AlGa3Sb5Tl (R3m); PET-MAD-S 1.6+D3(BJ) (machine-learned potential); V/N: 30.1 A^3/atom
ZrHfO4 (P-3m1); DFT (LDA); V/N: 13.2 A^3/atom